Computed values

[r2SCAN+U shifted to the HSE06 gap] WO(PO4) (No. 33): refractive index along the a axis at 589 nm = 2.45, refractive index at 589 nm for light polarized along b = 3.09, refractive index for 589 nm light polarised parallel to the c-axis = 2.80
[r2SCAN shifted to the HSE06 gap] MgCd2PuO6 (No. 146): refractive index at 589 nm (E ⊥ c) = 2.27, refractive index for 589 nm light polarised parallel to the c-axis = 2.20